Simulation summary

Within r²SCAN, Li5Sb (P6/mmm) is found to have a minimum over directions of the r2SCAN phonon-limited resistivity ρ at 300 K of 22.07 μΩ-cm.
HfTiB4 (P6/mmm) was studied in r²SCAN, where its minimum over directions of the r2SCAN phonon-limited resistivity ρ at 300 K equals 5.41 μΩ-cm, its ratio of the largest to the smallest principal resistivity calculated with r2SCAN equals 1.46, its r2SCAN electron-phonon resistivity at 77 K in the Ziman approximation equals 0.31 μΩ-cm, its r2SCAN phonon-limited TCR at 300 K equals 0.527 % per K, its τ_Drude (300 K, r2SCAN) equals 47.0 fs and its unscreened plasma frequency ωp from the r²SCAN functional equals 4.15 eV.
PdBaP (P-6m2) was studied in r²SCAN, where its minimum over directions of the r2SCAN phonon-limited resistivity ρ at 300 K equals 20.09 μΩ-cm, its ratio of the largest to the smallest principal resistivity calculated with r2SCAN equals 28.16, its r2SCAN electron-phonon resistivity at 77 K in the Ziman approximation equals 5.15 μΩ-cm, its r2SCAN phonon-limited TCR at 300 K equals 0.36 % per K, its τ_Drude (300 K, r2SCAN) equals 8.4 fs and its unscreened plasma frequency ωp from the r²SCAN functional equals 4.43 eV.
TiLaSi3 (P63/mmc) was studied in r²SCAN, where its minimum over directions of the r2SCAN phonon-limited resistivity ρ at 300 K equals 23.77 μΩ-cm, its ratio of the largest to the smallest principal resistivity calculated with r2SCAN equals 1.06, its r2SCAN electron-phonon resistivity at 77 K in the Ziman approximation equals 2.14 μΩ-cm, its r2SCAN phonon-limited TCR at 300 K equals 0.41 % per K, its τ_Drude (300 K, r2SCAN) equals 22.7 fs and its unscreened plasma frequency ωp from the r²SCAN functional equals 2.98 eV.
Within r²SCAN, LiHfSiAs (P4/nmm) is found to have a minimum over directions of the r2SCAN phonon-limited resistivity ρ at 300 K of 11.73 μΩ-cm, a ratio of the largest to the smallest principal resistivity calculated with r2SCAN of 6.62, a r2SCAN electron-phonon resistivity at 77 K in the Ziman approximation of 1.65 μΩ-cm, a r2SCAN phonon-limited TCR at 300 K of 0.40 % per K, a τ_Drude (300 K, r2SCAN) of 23.0 fs and an unscreened plasma frequency ωp from the r²SCAN functional of 3.60 eV.
D03 Mg3La was studied in r²SCAN, where its minimum over directions of the r2SCAN phonon-limited resistivity ρ at 300 K equals 20.24 μΩ-cm.
CdAu5 (P-62m) was studied in r²SCAN, where its minimum over directions of the r2SCAN phonon-limited resistivity ρ at 300 K equals 5.06 μΩ-cm, its ratio of the largest to the smallest principal resistivity calculated with r2SCAN equals 1.16, its r2SCAN electron-phonon resistivity at 77 K in the Ziman approximation equals 1.25 μΩ-cm, its r2SCAN phonon-limited TCR at 300 K equals 0.34 % per K, its τ_Drude (300 K, r2SCAN) equals 12.9 fs and its unscreened plasma frequency ωp from the r²SCAN functional equals 8.25 eV.
Within r²SCAN, ThBeSi (P63/mmc) is found to have a minimum over directions of the r2SCAN phonon-limited resistivity ρ at 300 K of 10.82 μΩ-cm, a ratio of the largest to the smallest principal resistivity calculated with r2SCAN of 1.42, a r2SCAN electron-phonon resistivity at 77 K in the Ziman approximation of 1.41 μΩ-cm, a r2SCAN phonon-limited TCR at 300 K of 0.41 % per K, a Drude scattering time τ at 300 K of 40.1 fs and an unscreened plasma frequency ωp from the r²SCAN functional of 3.19 eV.
Within r²SCAN, BePt2Ca2 (Immm) is found to have a minimum over directions of the r2SCAN phonon-limited resistivity ρ at 300 K of 6.68 μΩ-cm.
Within r²SCAN, Pd5TlSe (P4/mmm) is found to have a minimum over directions of the r2SCAN phonon-limited resistivity ρ at 300 K of 25.04 μΩ-cm.
Within r²SCAN, Sc2HfZrSb2 (P-4m2) is found to have a minimum over directions of the r2SCAN phonon-limited resistivity ρ at 300 K of 38.53 μΩ-cm, a ratio of the largest to the smallest principal resistivity calculated with r2SCAN of 3.48, a r2SCAN electron-phonon resistivity at 77 K in the Ziman approximation of 8.34 μΩ-cm, a r2SCAN phonon-limited TCR at 300 K of 0.358 % per K, a τ_Drude (300 K, r2SCAN) of 9.3 fs and an unscreened plasma frequency ωp from the r²SCAN functional of 3.22 eV.
PbPdCs (P21/m) was studied in r²SCAN, where its minimum over directions of the r2SCAN phonon-limited resistivity ρ at 300 K equals 29.39 μΩ-cm, its ratio of the largest to the smallest principal resistivity calculated with r2SCAN equals 61.92, its r2SCAN electron-phonon resistivity at 77 K in the Ziman approximation equals 14.89 μΩ-cm, its r2SCAN phonon-limited TCR at 300 K equals 0.337 % per K, its τ_Drude (300 K, r2SCAN) equals 10.4 fs and its unscreened plasma frequency ωp from the r²SCAN functional equals 2.74 eV.
Mg4SrSb (Cmcm) was studied in r²SCAN, where its minimum over directions of the r2SCAN phonon-limited resistivity ρ at 300 K equals 12.80 μΩ-cm, its ratio of the largest to the smallest principal resistivity calculated with r2SCAN equals 10.34, its r2SCAN electron-phonon resistivity at 77 K in the Ziman approximation equals 2.91 μΩ-cm, its r2SCAN phonon-limited TCR at 300 K equals 0.363 % per K, its τ_Drude (300 K, r2SCAN) equals 14.9 fs and its unscreened plasma frequency ωp from the r²SCAN functional equals 4.23 eV.
PtPdSrH3 (I4mm) was studied in r²SCAN, where its minimum over directions of the r2SCAN phonon-limited resistivity ρ at 300 K equals 31.94 μΩ-cm, its ratio of the largest to the smallest principal resistivity calculated with r2SCAN equals 3.24, its r2SCAN electron-phonon resistivity at 77 K in the Ziman approximation equals 7.25 μΩ-cm, its r2SCAN phonon-limited TCR at 300 K equals 0.452 % per K, its τ_Drude (300 K, r2SCAN) equals 6.8 fs and its unscreened plasma frequency ωp from the r²SCAN functional equals 4.15 eV.
TiSiS (P4/nmm) was studied in r²SCAN, where its minimum over directions of the r2SCAN phonon-limited resistivity ρ at 300 K equals 21.32 μΩ-cm, its ratio of the largest to the smallest principal resistivity calculated with r2SCAN equals 6.6, its r2SCAN electron-phonon resistivity at 77 K in the Ziman approximation equals 1.83 μΩ-cm, its r2SCAN phonon-limited TCR at 300 K equals 0.42 % per K, its Drude scattering time τ at 300 K equals 31.7 fs and its unscreened plasma frequency ωp from the r²SCAN functional equals 2.28 eV.
Within r²SCAN, ZrNbGa6 (P4/mmm) is found to have a minimum over directions of the r2SCAN phonon-limited resistivity ρ at 300 K of 15.37 μΩ-cm, a ratio of the largest to the smallest principal resistivity calculated with r2SCAN of 1.3, a r2SCAN electron-phonon resistivity at 77 K in the Ziman approximation of 2.39 μΩ-cm, a r2SCAN phonon-limited TCR at 300 K of 0.367 % per K, a τ_Drude (300 K, r2SCAN) of 25.3 fs and an unscreened plasma frequency ωp from the r²SCAN functional of 3.41 eV.
Within r²SCAN, Cu2YbSi2 (I4/mmm) is found to have a minimum over directions of the r2SCAN phonon-limited resistivity ρ at 300 K of 7.30 μΩ-cm.
Within r²SCAN, Sn5Ba (P6/mmm) is found to have a minimum over directions of the r2SCAN phonon-limited resistivity ρ at 300 K of 40.73 μΩ-cm, a ratio of the largest to the smallest principal resistivity calculated with r2SCAN of 3.91, a phonon-limited electrical resistivity at 77 K from the Ziman formula of 13.23 μΩ-cm, a r2SCAN phonon-limited TCR at 300 K of 0.34 % per K, a τ_Drude (300 K, r2SCAN) of 2.1 fs and an unscreened plasma frequency ωp from the r²SCAN functional of 6.55 eV.
Within r²SCAN, ZrNi2Al5 (I4/mmm) is found to have a minimum over directions of the r2SCAN phonon-limited resistivity ρ at 300 K of 11.41 μΩ-cm, a ratio of the largest to the smallest principal resistivity calculated with r2SCAN of 2.22, a r2SCAN electron-phonon resistivity at 77 K in the Ziman approximation of 1.60 μΩ-cm, a r2SCAN phonon-limited TCR at 300 K of 0.388 % per K, a τ_Drude (300 K, r2SCAN) of 19.9 fs and an unscreened plasma frequency ωp from the r²SCAN functional of 4.20 eV.
Within r²SCAN, InHgMgY (F-43m) is found to have a minimum over directions of the r2SCAN phonon-limited resistivity ρ at 300 K of 25.10 μΩ-cm, a ratio of the largest to the smallest principal resistivity calculated with r2SCAN of 1, a r2SCAN electron-phonon resistivity at 77 K in the Ziman approximation of 5.24 μΩ-cm, a r2SCAN phonon-limited TCR at 300 K of 0.345 % per K, a τ_Drude (300 K, r2SCAN) of 10.8 fs and an unscreened plasma frequency ωp from the r²SCAN functional of 4.25 eV.
Within r²SCAN, NiSrAsH2 (P-6m2) is found to have a minimum over directions of the r2SCAN phonon-limited resistivity ρ at 300 K of 19.52 μΩ-cm, a ratio of the largest to the smallest principal resistivity calculated with r2SCAN of 1.26, a r2SCAN electron-phonon resistivity at 77 K in the Ziman approximation of 3.11 μΩ-cm, a phonon-limited temperature coefficient of resistivity α (300 K) of 0.41 % per K, a τ_Drude (300 K, r2SCAN) of 13.2 fs and an unscreened plasma frequency ωp from the r²SCAN functional of 4.20 eV.
Mg3Li2As3 (I-4m2) was studied in r²SCAN, where its minimum over directions of the r2SCAN phonon-limited resistivity ρ at 300 K equals 79.36 μΩ-cm, its ratio of the largest to the smallest principal resistivity calculated with r2SCAN equals 1.9, its r2SCAN electron-phonon resistivity at 77 K in the Ziman approximation equals 17.33 μΩ-cm, its phonon-limited temperature coefficient of resistivity α (300 K) equals 0.36 % per K, its τ_Drude (300 K, r2SCAN) equals 8.8 fs and its unscreened plasma frequency ωp from the r²SCAN functional equals 2.43 eV.
Within r²SCAN, Al2ScC2 (P-3m1) is found to have a minimum over directions of the r2SCAN phonon-limited resistivity ρ at 300 K of 13.35 μΩ-cm, a ratio of the largest to the smallest principal resistivity calculated with r2SCAN of 17.64, a r2SCAN electron-phonon resistivity at 77 K in the Ziman approximation of 1.64 μΩ-cm, a phonon-limited temperature coefficient of resistivity α (300 K) of 0.431 % per K, a τ_Drude (300 K, r2SCAN) of 11.0 fs and an unscreened plasma frequency ωp from the r²SCAN functional of 4.79 eV.
Within r²SCAN, CuYbAs (P63/mmc) is found to have a minimum over directions of the r2SCAN phonon-limited resistivity ρ at 300 K of 36.11 μΩ-cm, a ratio of the largest to the smallest principal resistivity calculated with r2SCAN of 4.6, a r2SCAN electron-phonon resistivity at 77 K in the Ziman approximation of 9.40 μΩ-cm and a r2SCAN phonon-limited TCR at 300 K of 0.349 % per K.